## CaAg(100) (Cmcm), film 8.2 angstroms in thickness
PBE+D3(BJ) results
E_surf: 0.94 J/m^2

## CrB4(110) (Immm), film 9.7 angstroms in thickness
PBE results
remark: doubtful: it includes the strain energy of another functional's geometry
E_surf: 2.34 J/m^2

## Ru2PtNi(110) (Pmmm), film 6.5 angstroms in thickness
PBEsol results
E_surf: 2.31 J/m^2

## CuPt-ordered InSb0.5As0.5(11-20), film 8.9 angstroms in thickness
PBEsol results
E_surf: 0.44 J/m^2

## BaSrF4 (R-3m), (11-20) surface, 4.3 Å film
LDA (VWN) results
remark: doubtful: it includes the strain energy of another functional's geometry
E_surf: 0.50 J/m^2

## MgAu2TiGe2 (R3m), (11-20) surface, 6.4 Å film
PBEsol results
E_surf: 1.26 J/m^2

## ordered Si0.5Ge0.5O2(100) (P-42_1m), film 4.4 angstroms in thickness
PET-OMat-S (machine-learned potential) results
E_surf: 0.22 J/m^2

## Ge3C(11-20) (R3m), film 7.2 angstroms in thickness
PBEsol results
E_surf: 0.73 J/m^2

## Ag2Se (P212121), (001) surface, 15.4 Å film
PBE results
E_surf: 0.28 J/m^2

## SbAs(11-20) (R3m), film 6.1 angstroms in thickness
MACE-MPA-0 (machine-learned potential) results
E_surf: 0.50 J/m^2

## 2H-Ag(0001), film 9.5 angstroms in thickness
SCC-DFTB (tight binding) results
E_surf: 1.07 J/m^2
lab value: Ag (Fm-3m): mean surface energy 1.14 J/m² (crystal-vapor)

## PdTeSe(11-20) (P3m1), film 9.8 angstroms in thickness
PET-OMAD-S (machine-learned potential) results
E_surf: 0.76 J/m^2

## Co2PtNi2(11-20) (R3m), film 3.9 angstroms in thickness
EAM (force field) results
E_surf: 2.39 J/m^2

## NbMoSi4(100) (Cmmm), film 9.2 angstroms in thickness
PBE results
E_surf: 2.03 J/m^2

## wurtzite InP(10-10), film 14.4 angstroms in thickness
PBE results
remark: doubtful: it includes the strain energy of another functional's geometry
E_surf: 0.51 J/m^2
lab value: InP (F-43m): surface energy 0.86 J/m² ((110) face, fracture surface energy)

## Sb2SSeTe(010) (P2_1/m), film 4.1 angstroms in thickness
rVV10 results
remark: doubtful: it includes the strain energy of another functional's geometry
E_surf: 0.27 J/m^2

## delta-AuSn (P63/mmc), (11-20) surface, 6.5 Å film
PET-OMAD-S (machine-learned potential) results
E_surf: 0.77 J/m^2

## Mg4CdSe5 (R3m), (11-20) surface, 4.3 Å film
PET-MAD-S 1.6 (machine-learned potential) results
E_surf: 0.43 J/m^2

## MgS(10-10) (P6_3mc), film 10.5 angstroms in thickness
PBE results
E_surf: 0.86 J/m^2

## ordered Mg0.5Zn0.5(100) (Pmmn), film 6.2 angstroms in thickness
PBEsol results
E_surf: 1.00 J/m^2

## FeSb2 (Pnnm), (010) surface, 6.4 Å film
r²SCAN results
remark: doubtful: it includes the strain energy of another functional's geometry
E_surf: 1.06 J/m^2

## Al3PAs2(100) (I-4m2), film 4.0 angstroms in thickness
r²SCAN results
remark: doubtful: it includes the strain energy of another functional's geometry
E_surf: 0.73 J/m^2

## HfZr3 (P63/mmc), (0001) surface, 7.6 Å film
PBEsol results
E_surf: 1.81 J/m^2

## vacancy-ordered double perovskite Cs2PtBr6(110) (Fm-3m), film 11.7 angstroms in thickness
PBE results
E_surf: 0.09 J/m^2